Calculations on a C atom (bonded to H and C, and to O of the surface) of intact adsorbed C2H2 on bare, unpassivated (0001) surface of the α polymorph of Al₂O₃ (adsorbate coverage of 0.73 per nm²) with r2SCAN on r2SCAN+rVV10 geometries yield a C Bader charge (ground state) of 0.00 e, a final-state partial charge on C from Bader analysis, including the charge of the core hole of -0.71 e and an extra electrons in the adsorbate's Bader volumes with the core hole relative to the ground state (overestimate of charge transfer) of 0.60. With r2SCAN on r2SCAN+rVV10 geometries, we obtain for a C atom (in C2H5OSb; bonded to 3 H and C) of the adsorbed product of the step O-H* + O-Sb(OEt)2* → (O)2Sb(OEt)* + EtOH (earlier: Sb(OEt)3 binds at O-H and loses OEt as EtOH) on amorphous SiO₂ with 4.1 OH groups/nm² (adsorbate coverage of 0.69 per nm²) (remark: one small patch, and a learned potential made the glass; the surface is metastable, as it has a lower form; the product may have lower forms) a C Bader charge (ground state) of 0.02 e.